{"compound": "CaSiTe3", "space_group": "R3m", "system": "sheet, 1 layer", "method": "r2SCAN+rVV10", "density of electronic states g(E) within roughly 0.2 eV on either side of the Fermi level [states/eV per atom]": 0.630}
{"compound": "GeSi₂C₂Sn", "space_group": "P3m1", "method": "DFT-PBEsol", "density of electronic states g(E) within roughly 0.2 eV on either side of the Fermi level [states/eV per atom]": 0.170}
{"compound": "Rb₂SbCl₆(111) surface", "space_group": "Fm-3m", "system": "slab thickness = 5.8 Å", "method": "DFT-PBEsol", "density of electronic states g(E) within roughly 0.2 eV on either side of the Fermi level [states/eV per atom]": 0.354}
{"compound": "PtNiGe₂(100) surface", "space_group": "Pmn2₁", "system": "slab thickness = 5.4 Å", "method": "optB86b-vdW", "density of electronic states g(E) within roughly 0.2 eV on either side of the Fermi level [states/eV per atom]": 0.540}
{"compound": "TiPtSi₂", "system": "slab model of the (010) surface, ca. 9 Å thick, in the ordered crystal's own setting", "method": "DFT-r2SCAN", "density of electronic states g(E) within roughly 0.2 eV on either side of the Fermi level [states/eV per atom]": 0.491}
{"compound": "MgPb", "system": "slab model of the (100) surface, approximately 11 Å thick, indexed in the ordered unit cell, with In on the outermost Mg sites", "method": "DFT (LDA)", "density of electronic states g(E) within roughly 0.2 eV on either side of the Fermi level [states/eV per atom]": 0.424}
{"compound": "δ-tungsten mononitride(11-20) surface", "system": "slab thickness = 8.6 Å", "method": "DFT-PBE", "density of electronic states g(E) within roughly 0.2 eV on either side of the Fermi level [states/eV per atom]": 0.539}
{"compound": "ZrPt", "system": "(001) film, about 8 Å thick", "method": "DFT-PBE", "density of electronic states g(E) within roughly 0.2 eV on either side of the Fermi level [states/eV per atom]": 0.811}
{"compound": "D03 triiron silicide(110) surface", "system": "slab thickness = 3.9 Å", "method": "DFT-PBEsol", "density of electronic states g(E) within roughly 0.2 eV on either side of the Fermi level [states/eV per atom]": 1.110, "spin polarization P close to the Fermi level [%]": -40.22, "maximum local spin moment [μB]": 2.567}
{"compound": "In₂PSb(11-20) surface", "space_group": "R-3m", "system": "slab thickness = 8.0 Å", "method": "rev-vdW-DF2", "density of electronic states g(E) within roughly 0.2 eV on either side of the Fermi level [states/eV per atom]": 0.467}
{"compound": "CaGe", "system": "slab model of the (001) surface, thickness of about 8 Å, with substitution of the outermost Ca by Sc", "method": "DFT-r2SCAN", "remark": "doubtful", "density of electronic states g(E) within roughly 0.2 eV on either side of the Fermi level [states/eV per atom]": 0.226}
{"compound": "TiFe", "system": "slab model of the (110) surface, around 12 Å in thickness", "method": "DFT (LDA)", "density of electronic states g(E) within roughly 0.2 eV on either side of the Fermi level [states/eV per atom]": 0.716}
{"compound": "Li₃Au(110) surface", "space_group": "Fm-3m", "system": "slab thickness = 11.0 Å", "method": "DFT-PBEsol", "density of electronic states g(E) within roughly 0.2 eV on either side of the Fermi level [states/eV per atom]": 0.397}
{"compound": "rock-salt scandium monocarbide(001) surface", "space_group": "Fm-3m", "system": "slab thickness = 4.6 Å", "method": "DFT-PBEsol", "density of electronic states g(E) within roughly 0.2 eV on either side of the Fermi level [states/eV per atom]": 1.223}
{"compound": "RuCuAl₄(100) surface", "space_group": "I422", "system": "slab thickness = 6.0 Å", "method": "DFT-PBE", "density of electronic states g(E) within roughly 0.2 eV on either side of the Fermi level [states/eV per atom]": 0.665}
{"compound": "AlTaCSi(11-20) surface", "space_group": "R3m", "system": "slab thickness = 7.6 Å", "method": "AM05", "density of electronic states g(E) within roughly 0.2 eV on either side of the Fermi level [states/eV per atom]": 0.205}